Computed values

With HSE06, we obtain for ZrTi2V2N5 [I4/mmm] a density of states within about 0.2 eV of the Fermi level of 0.429 states/eV per atom.
With r2SCAN, we obtain for a (11-20) film of SrAu2Ga2Sn (about 9 Å thick, with Cu for the outermost Au) (remark: doubtful) a density of states within about 0.2 eV of the Fermi level of 0.380 states/eV per atom.
With AM05, we obtain for the (010) surface plane of SrPtZn [Pnma] (4.4 Å film) a density of states within about 0.2 eV of the Fermi level of 0.241 states/eV per atom.
Calculations on the (001) surface plane of Ni8Al [I4/mmm] (5.2 Å film) with optPBE-vdW yield a density of states within about 0.2 eV of the Fermi level of 1.656 states/eV per atom, a spin polarisation near the Fermi level of -64.06 % and a largest spin moment on one atom of 0.561 μB.